Simulation summary

PdSn₄/6H-SiC(0001) Schottky junction by r2SCAN with HSE06 band edges (remark: this method failed its lab check) -> Schottky barrier height for electrons 1.14 eV, Schottky barrier height for holes 1.77 eV